{"compound": "dolomite-type MgSn(BO3)2", "method": "HSE06", "calculated VBM–CBM gap [eV]": 5.90}
{"compound": "Y2SnSe", "space_group": "R-3m", "method": "HSE06", "calculated VBM–CBM gap [eV]": 0.00}